- hafnium nitride (HfN) [Fm-3m], yttrium diffusion by exchange with a vacancy, Hf-site species + V_Hf pair, chemical-potential range cut off by elemental precipitation or spontaneous vacancies, stability against other compounds not imposed: optB86b-vdW on r2SCAN geometries (remark: the same calculation in r2SCAN missed its lab check; diffusion in real samples may be far faster) activation energy of diffusion with equilibrium vacancies, Hf-rich 6.34 eV, activation energy of diffusion with equilibrium vacancies, N-rich 4.68 eV
- W [Im-3m], Sb randomly substituted for W, N_defects/N_sites = 3.0/100: PBEsol atomic RMSD from ideal lattice sites 0.03 angstrom, maximum principal strain across cells, referenced to the volume-matched perfect crystal, with an uncertainty of up to 2 percentage points 0.1 %
- monoclinic ZrO2 [P21/c], Ag on Zr's site, charge -2, spin 1/2, about C1 symmetry: HSE06 total spin population on the Ag atoms 0.53 electrons, total spin population on the O atoms 0.46 electrons, total spin population on the Zr atoms 0.01 electrons
- monoclinic HfO2, tin substituting for hafnium adjacent to tungsten substituting for hafnium, charge -2, spin 1, about C1 symmetry, nucleus: O with 2 Hf at 2.05 to 2.09 Å and 1 W at 2.08 Å, 2.08 Å from the atom with the most spin: PBEsol on HSE06 geometries ¹⁷O hyperfine coupling (Axx + Ayy + Azz)/3 2.92 MHz, A_dip(¹⁷O) (A∥ = A_iso + 2A_dip) -2.61 MHz, ¹⁷O quadrupolar coupling constant CQ -2.84 MHz, integrated spin magnetization in the atom's Voronoi volume 0.087 electrons
- zirconium silicide (ZrSi2) [Cmcm], cadmium diffusion by exchange with a vacancy, on Si's site, paired with a Si vacancy, axes c < a < b: optB86b-vdW on r2SCAN geometries (remark: not checked against measurements; activation energies built on it missed their lab check) activation energy for migration within the (010) plane 1.06 eV, upper bound on the migration barrier for three-dimensional diffusion 2.29 eV, energy of the highest solute–vacancy exchange transition state above the lowest-energy solute–vacancy pair 0.63 eV
- AlH(acac)/Al-terminated Ni2Al3(10-11), acac: acetylacetonate: optB88-vdW//rev-vdW-DF2 (remark: the same calculation in rev-vdW-DF2 missed its lab check) energy of formation from Al(s), CH4(g), H2O(g) and H2(g) 1.18 eV
- SiBrI* dissociation to SiBr* and I* on C54-phase TiSi2(131) with mixed Si/Ti termination (indexed with a < b < c): harmonic transition-state theory on RPBE//rev-vdW-DF2 (remark: a bond is so stretched that an adsorbate may be little more than its pieces; the saddle has no imaginary mode on a rigid slab; further bonds break past the saddle) lg(k_fwd/s⁻¹) at 200 °C 9.7, lg(k_fwd/s⁻¹) at 300 °C 10.4, lg(k_fwd/s⁻¹) at 400 °C 10.9
- bare Mo(110) surface, F atom (in C2H6FSi; bonded to Si, and to Mo of the surface) of reacted SiMe3F (split into C2H6FSi (on Mo) and CH3 (on Mo)), θ = 0.89 nm⁻²: RPBE ΔSCF on r2SCAN+rVV10 geometries (remark: not checked against measurements; other products may be lower) core-level F 1s binding-energy shift (relative to F bonded to Si in gaseous SiMe3F, after adding the adsorbate-free surface's work function) -1.83 eV
- tungsten selenide (WSe2), Se primary knock-on atom (PKA), 2H, PKA with 3 W neighbours, 150 atoms, T = 0 K, r2SCAN+rVV10 lattice, direction [-0.18 -0.82 1 0.12], 50° from the closest bond vector, passing 0.8 Å from the W atom 4.1 Å ahead: r2SCAN molecular dynamics (remark: not checked against measurements; from the kinematics of one head-on collision with a free atom) threshold Xe ion energy for any lasting displacement damage 52.3 eV, threshold electron energy for any lasting knock-on damage 927 keV
- an O vacancy near the interface of amorphous Al2O3 on ZnO(11-20), 4.2 Å into the amorphous Al2O3 from interface 1, at a site bonded to 3 Al: HSE06 (remark: one site in one model; one charge is only metastable; a lower structure may be missing; this method missed its lab check) +2/0 CTL referenced to the VBM of amorphous Al2O3 4.35 eV, EC − Et (+2/0, a-Al2O3) 1.09 eV
- bare Cu(111), surface Cu atom (bonded to 9 Cu, and to W of the adsorbate; level with the adsorbate-free surface's top heavy atom; one of 2 alike) beside the adsorbed product of the step W(CO)6 → W(CO)5* + CO*, coverage 1.14 per nm²: r2SCAN ΔSCF on r2SCAN+rVV10 geometries (remark: its lab check passed, but had no case like this; the product may have lower forms) Cu 2p3/2 core-level binding energy (CLBE, Fermi-level reference, aligned to one measured peak) 932.75 eV, Cu 2p3/2 relative binding energy (substrate line set to zero) -0.05 eV, initial-state term of ΔEB(Cu 2p3/2) relative to the substrate line -0.05 eV, screening component of the substrate-referenced copper 2p3/2 binding-energy shift 0.00 eV
- hydroxylated hexagonal La2O3(0001), with 10.0 OH per nm², O atom (bonded to C, and to La of the surface; accepting an H bond from O) of intact adsorbed acetylacetone (enol), coverage 0.83 per nm²: HSE06 ΔSCF on r2SCAN+rVV10 geometries (remark: its lab check passed, but had no case like this; one of several forms of this termination; the surface is metastable, as it has a lower form; the substrate's O line converged slowly; at best metastable, as a reacted form is lower; a bond of the surface opens; a little less sure, as it converged slowly) O 1s relative binding energy (substrate line set to zero) 2.35 eV
- C [Fd-3m], substitutional lanthanum dopant, charge state q = 0, spin S = 1/2, defect density 1×10²⁰ cm⁻³: HSE06 (partly with r2SCAN force constants) + T-matrix and Boltzmann transport (remark: the same calculation in r2SCAN missed its lab check; leaves out scattering by the defect's spin or reorientation; rough, as its electronic state depends on the k-points; the force constants are rough) mean phonon-defect scattering rate τ⁻¹ at a frequency of 4 THz 140 ns⁻¹, mean phonon-defect scattering rate τ⁻¹ at a frequency of 6 THz 400 ns⁻¹, mean phonon-defect scattering rate τ⁻¹ at a frequency of 8 THz 93 ns⁻¹, mean phonon-defect scattering rate τ⁻¹ at a frequency of 12 THz 79 ns⁻¹, mean phonon-defect scattering rate τ⁻¹ at a frequency of 16 THz 160 ns⁻¹, mean phonon-defect scattering rate τ⁻¹ at a frequency of 24 THz 160 ns⁻¹
- β-Si3N4(0001) with 6.0 Cl and 6.0 NH per nm², etch step (*N)2(*NH)SiCl + HF(g) + HF(g) → (*N)(*NH)SiClF + *NH + HF(g) (HF breaking the Si-N back bond (to *N), with a second HF as the proton's relay), 1.50 nm² cell: r2SCAN+rVV10 (remark: the saddle covers only a later part of the step) outward dipole moment of the cell at the TS relative to the unreacted surface -0.25 e Å
- reaction Pt(CH3)2(CO)2* → Pt(CH2)(CH3)(CO)2* + H* on Si-terminated PtSi(011) (axes b < a < c) precovered with 3.8 CH3 per nm², slab area 1.58 × 10⁻¹⁴ cm² per cell: harmonic transition-state theory on optB88-vdW//rev-vdW-DF2 (remark: the same calculation in rev-vdW-DF2 missed its lab check on clean surfaces' barriers; may be too fast, as any rise to the separated fragments isn't counted) lg(k_fwd/s⁻¹) at 200 °C -1.4, lg(k_fwd/s⁻¹) at 300 °C 1.1, lg(k_fwd/s⁻¹) at 400 °C 2.8, common logarithm of the reaction probability per surface collision from the gas phase at 300 °C, layer blocking not included -5.5
- Ca/Zr co-doped BaTiO3 perovskite (2 Ca replacing Ba and 2 Zr replacing Ti per 8 f.u.), single SQS realization, lattice and atoms fully relaxed at zero pressure, Cm, axes apc ≤ bpc ≤ cpc: PBEsol (remark: not checked against measurements; its symmetry isn't settled; includes local shifts around the defects) average polar displacement of Ti along a 0.054 angstrom, average polar displacement of Ti along b 0.054 angstrom, mean Ti polar displacement along the c axis 0.233 angstrom
- a Ga vacancy with added 2 H near the interface of Al2O3 on GaN(0001), 0.8 Å into the GaN from interface 1, the Ga face, (0001), of GaN against Al2O3: HISS (remark: one site in one model; not checked against measurements) passivation energy referenced to molecular H2 (negative = exothermic, EF at mid-gap of GaN) -5.29 eV
- B-Ta2O5, palladium substituting for tantalum: r2SCAN (remark: this charge state isn't settled) Bader charge on Pd for defect charge state q = -3 1.21 e, Bader charge on Pd for defect charge state q = -5 0.39 e
- Ta-doped β-Ga2O3 (C2/m, 8.33% of Ga sites substituted, 3.2×10²¹ cm⁻³), r2SCAN cell dimensions of the dopant-free crystal, periodic neutral dopants on 6-coordinate sites with O ligands, local point group m, spin-orbit effects excluded: TASK on r2SCAN geometries (remark: the same calculation in HSE06 missed its lab check; dopant states pin the Fermi level, so the carrier count is an estimate) absorption-edge blueshift of the pristine host in the rigid-band approximation (RBA) at equivalent electron doping 1.148 eV, electron effective mass from the plasma frequency (undoped host, rigid bands, same n) 0.467 m0, unscreened intraband plasma energy ħω_p of the dopant-free host with the Fermi level rigidly shifted to the same electron density 1.94 eV
- unpassivated germanium (100) in the p(2×2) tilted-dimer structure, F atom (bonded to C; one of 3 alike) of intact adsorbed CF3COOH, θ = 0.78 nm⁻²: PBEsol ΔSCF on r2SCAN+rVV10 geometries EB(F 1s) (adsorbate-free surface E_vac = 0, calibrated to one experimental line) 692.31 eV
- dissociation of adsorbed CHCCH into adsorbed CHC and CH on the Ni/Si-terminated NiSi(111) surface bearing 13.0 O atoms per nm², slab area 1.16 × 10⁻¹⁴ cm² per cell: optB88-vdW//rev-vdW-DF2 (remark: the same calculation in rev-vdW-DF2 missed its lab check on clean surfaces' barriers; the layer has a lower arrangement that the search missed; the barrier may be too high, as the path starts above the reactants' lowest state; the surface itself rearranges; counts from the reactant's rearranged layer; the top may be too high, as its layer is in a higher form than the reactant's; may include a further rebuilding of the surface) change in transition-state energy from the clean surface, with both energies relative to the gas 0.58 eV
- the reaction AlH(CH3)* → Al(CH3)* + H* on Al-terminated NiAl(100): rev-vdW-DF2 (remark: this method missed its lab check) energy barrier for the surface reaction from the adsorbed initial state 0.37 eV
- elementary step SiH4(ads) → SiH3(ads) + H(ads) on CsCl-structured RuSi(110) terminated by both Ru and Si, at CO precoverage of 6.2 nm⁻², slab area 0.97 × 10⁻¹⁴ cm² per cell: optB88-vdW//rev-vdW-DF2 (remark: the same calculation in rev-vdW-DF2 missed its lab check on clean surfaces' barriers) transition-state energy relative to the separately adsorbed products 0.92 eV, transition-state energy relative to the gas-phase reactant -0.13 eV, change in transition-state energy from the clean surface, with both energies relative to the gas 0.88 eV
- ordered Sc0.125Al0.875N [Cm], palladium substituting for aluminum, ordered compound, not a random alloy, Wyckoff site 2a, 4 × N at d_avg = 1.91 Å: r2SCAN with HSE06 band edges (remark: less sure for a partly filled d or f shell; the host's gap may be too narrow) ε(-1/-2) − Ev 3.40 eV, Ec − ε(-1/-2) 1.95 eV